The (100) face of ordered Mg0.4Cd0.6Te (C2, no. 5) (t_film = 15.3 Å) was studied in DFT-HSE06, where its EA equals 3.99 eV.
Co2 Pt1 (I4/mmm, no. 139) was studied in BEEF-vdW, where its magnetization M equals 1.25 Bohr magnetons per atom.
The (010) face of Be1 Cd1 Se2 (Pmc21, no. 26) (t_film = 13.9 Å) was studied in DFT-HSE06, where its mean NN distance equals 2.343 angstrom, its z_max − z_min of the slab's atomic positions equals 11.74 angstrom and its closest atom–atom distance equals 2.238 angstrom.
A neutral missing S atom (v_S) (site 3 of 3) in Cd6 Hg1 S3 Te4 (R3m, no. 160) (42 atoms per supercell) was studied in HISS, where its calculated largest eigenvalue gap in the neighborhood of the Fermi level equals 0.817 eV and its calculated E_gap (HOMO-LUMO) equals 0.817 eV.
The (001) face of monoclinic cobalt metagermanate (t_film = 4.9 Å) was studied in GAM (remark: doubtful: it includes the strain energy of another functional's geometry), where its surface energy per unit area equals 0.60 J m-2.
P at the S position (P_S) in kesterite CZTS (1-in-16 replacement) was studied in DFT-r2SCAN, where its a-axis length equals 5.401 angstrom, its unit cell dimension c equals 10.88 angstrom, its ⟨d⟩ from the doped site to its 4 NNs equals 2.304 angstrom and its lattice volume change on a per-atom basis equals 0.079 %.
The (110) face of bismuth dioxide (C2/c, no. 15) (t_film = 10.7 Å) was studied in DFT-PBEsol, where its surface energy per unit area equals 0.94 J m-2.
Within DFT-r2SCAN, Al at the Mg position (Al_Mg) in ordered Mg0.25Cd0.25Zn0.5O (P-42m, no. 111) (1-in-4 replacement) (remark: doubtful) is found to have a substitution energy of -0.84 eV.
Within r²SCAN+rVV10, the (10-10) face of Cd1 Pb2 S1 Te2 (P-3m1, no. 164) (t_film = 11.3 Å) is found to have an ionization energy of 4.69 eV.
A (110)-oriented film of iron tetraphosphide (≈9-Å-thick layer) was studied in DFT-PBEsol, where its ionization energy equals 5.33 eV.
Within DFT-HSE06, Ga substituting for Au in CaAu2In (Fm-3m) (1 in 16) (remark: doubtful) is found to have a substitution energy of 0.65 eV.
Within DFT-PBEsol, the (100) face of ordered Mg0.2Zn0.8Se (I-4, no. 82) (t_film = 4.5 Å) is found to have an ionization energy of 5.88 eV.
A neutral missing Sb atom (v_Sb) in Au1 Ba1 Sb1 (P63/mmc, no. 194) (24-atom host supercell, chemical potentials taken from the elemental phases) was studied in AM05 (remark: doubtful: it includes the strain energy of another functional's geometry), where its energy of formation equals 2.63 eV.
Within DFT-PBEsol, the (11-20) face of ordered LiNbSe1.5S0.5 (P3m1, no. 156) (t_film = 6.9 Å) is found to have an ionization energy of 4.07 eV.
ordered Sb3Te0.5Se1.5 (Pm, no. 6) was studied in SG4, where its average DOS within approximately ±0.4 eV of the Fermi level equals 0.468 states/eV per atom and its ΔH_mix relative to Sb3Te2 (R-3m) and Sb3Se2 (R-3m) equals 4.030 meV atom⁻¹.
Within rMS-RPBEl, a neutral Al antisite on the In site (Al_In) in Al5 In2 Sb7 (Imm2, no. 44) (28 atoms per supercell) is found to have a calculated largest eigenvalue gap in the neighborhood of the Fermi level of 1.203 eV and a calculated E_gap (HOMO-LUMO) of 1.203 eV.
A 2D sheet of ordered GaTe0.5Se0.5 (C2/m, no. 12) (layer number N = 1) was studied in HSE06+D3(BJ) (remark: doubtful: it includes the strain energy of another functional's geometry), where its formation energy per atom equals -0.42 eV/atom.
A neutral missing Se atom (v_Se) (next to 2 Ta and 1 W) in Se4 Ta1 W1 (Pmma, no. 51) (24 atoms per supercell) was studied in r²SCAN+rVV10, where its average nearest-neighbor outward relaxation at the defect site equals -0.125 angstrom and its maximum change in position of a host atom equals 0.160 angstrom.
Within DFT (LDA), a neutral missing Sb atom (v_Sb) (5-fold site) in Pd1 Sb3 Zr2 (P-4m2, no. 115) (24-atom host supercell, chemical potentials taken from the elemental phases) (remark: doubtful: it includes the strain energy of another functional's geometry) is found to have an energy of formation of 2.88 eV.
Within DFT-r2SCAN, Mg6In8Ga (R-3) is found to have an average DOS within approximately ±0.4 eV of the Fermi level of 0.383 states/eV per atom.
A neutral Pt vacancy (next to 5 S and 1 Se) in Pt2S3Se (Pm) (24-atom cell) was studied in r²SCAN+rVV10 (remark: doubtful: the cell, or its vacuum, may be too small for this result), where its calculated E_gap (HOMO-LUMO) equals 0.000 eV.
Tl at the Pb position (Tl_Pb) (site 1 of 4) in ordered Pb2SnS1.5Se1.5 (Cm, no. 8) (12.5% Tl substitution) was studied in DFT-r2SCAN, where its a-axis length equals 22.20 angstrom, its unit-cell edge length b equals 4.261 angstrom, its unit cell dimension c equals 7.448 angstrom, its ⟨d⟩ from the doped site to its 6 NNs equals 3.171 angstrom and its lattice volume change on a per-atom basis equals -0.497 %.
A (001)-oriented film of Mo2 Nb1 V6 (film thickness ~9 Å, plane indexed on the ordered lattice, Ta replacing the outermost V atoms) was studied in DFT-HSE06, where its calculated VBM–CBM gap equals 0.00 eV.
A neutral missing Nb atom (v_Nb) in Al1 Hf1 Nb1 O6 (P42nm, no. 102) (36 atoms per supercell) was studied in DFT-r2SCAN, where its net spin magnetization integrated over the cell equals 5 μ_B and its largest on-site spin moment equals 1.071 μ_B.
Within DFT-r2SCAN, the (11-20) face of Cu1 Pt2 Sc4 Zn1 (R-3m, no. 166) (t_film = 9.2 Å) is found to have an average DOS within approximately ±0.2 eV of the Fermi level of 0.796 states/eV per atom.
Within r²SCAN+D4, a neutral I vacancy (6-fold site) in Ba4BiI5 (Immm) (30-atom cell, from the pure elements) is found to have an energy of formation of 3.92 eV.
Y2IrAl3 (P63/mmc) was studied in DFT-r2SCAN, where its a-axis length equals 5.514 angstrom and its unit cell dimension c equals 8.690 angstrom.
As2 Se4 Sr1 (P1, no. 1) was studied in MACE-MPA-0 (machine-learned potential), where its mean atomic volume equals 29.9 Å³ per atom.
The (11-20) face of Au1 In1 Pd1 (R-3m, no. 166) (t_film = 4.4 Å) was studied in DFT-r2SCAN, where its surface energy per unit area equals 0.83 J m-2.
Within PET-MAD-S 1.6 (machine-learned potential), Ba2 S3 Sr1 (Immm, no. 71) is found to have a mean atomic volume of 31.3 Å³ per atom.
Nb1 O6 Ta2 (P42/mnm, no. 136) was studied in SCAN+rVV10 (remark: doubtful: it includes the strain energy of another functional's geometry), where its formation energy per atom equals -2.87 eV/atom.
Within DFT-HSE06, Ni5PtAl2 (I4/mmm) is found to have a mean atomic volume of 11.9 Å³ per atom.